LaB3O6 (C2) | LAK (remark: doubtful: it includes the strain energy of another functional's geometry) | formation energy from the elements: -2.98 eV atom⁻¹
C2HfSi (P63mc, no. 186), biaxial ε_∥ = +0.8%, (0001) plane | PBE (remark: doubtful) | m_h* (harmonic average over directions): 1.457 m_e